## adsorbed SiH4 on Ru(0001) with preadsorbed F at 11.8 atoms/nm², A = 1.02 nm²
rev-vdW-DF2 results
minimum adsorbate–surface Si–Ru distance: 2.43 Å
minimum adsorbate–surface H–Ru distance: 1.71 Å
longest intra-adsorbate Si-H bond length: 1.71 Å